{"formula": "CuAu-I GaAlAs₂", "xc": "HSE06", "Nv*K* for holes (HSE06)": 1.5, "HSE06 hole effective mass along the lightest direction [m_e]": 0.46, "maximum effective mass of holes over all directions with the HSE06 hybrid functional [m_e]": 0.48, "minimum vertical separation between the two highest valence bands near the VBM (HSE06) [eV]": 0.02, "assured HSE06 complexity factor for holes": 1.5, "assured DOS mass md* for holes from HSE06 [m_e]": 0.60}
{"formula": "SnSe2", "sg": "I4/mcm", "xc": "r2SCAN+rVV10", "modulus of rigidity [GPa]": 21, "Young's modulus of elasticity [GPa]": 56}
{"formula": "Ag₁₆In₈Al₈OSe₃₁", "sg": "P1, no. 1", "xc": "HSEsol", "calculated electronic band gap [eV]": 1.47}
{"formula": "Hg2TeS", "sg": "Cm", "case": "(310) surface", "xc": "r2SCAN+rVV10", "remark": "perhaps lowered by a distortion", "γ_surf [J/m2]": 0.35}